- SiO2(101) (α-cristobalite, 4.9 single silanols/nm²), band of the bend of OH bonded to Si (mixed with the Si-O stretch of OH bonded to Si; motion of the slab's own bonds; one mode per cell) at the reacting site before the step O-H* + Hf(MeCp)2Me(OMe) → O-Hf(MeCp)2Me* + MeOH, 1.6 nm² surface cell: PBEsol (remark: such values missed their lab check in r2SCAN+rVV10) harmonic frequency 989 cm^-1